Simulation summary

Formula & Symmetry & Case & Method & Remark & Result \\
\hline
beta-gallium oxide & - & pair made of a Cl atom occupying an O lattice site and a Fe atom occupying a Ga lattice site, charge-state-specific ground-state geometry & r2SCAN meta-GGA & the supercell may bias an open shell's anisotropy; not checked against measurements & slope of the formation energy with tensile biaxial strain in the (001) plane (charge +1, Fermi level at the valence band top) -129 meV/%; slope of the formation energy with tensile strain under uniaxial stress along [100] (charge +1, Fermi level at the valence band top) -15 meV/% \\
monoclinic hafnium oxide & P2$_1$/c, No. 14 & pair made of a Ta atom occupying a Hf lattice site and H in an interstitial position, charge-state-specific ground-state geometry & r2SCAN meta-GGA & the supercell may bias an open shell's anisotropy; not checked against measurements & slope of the formation energy with tensile biaxial strain in the (001) plane (charge -1, Fermi level at the valence band top) -80 meV/%; slope of the formation energy with tensile strain under uniaxial stress along [100] (charge -1, Fermi level at the valence band top) -66 meV/% \\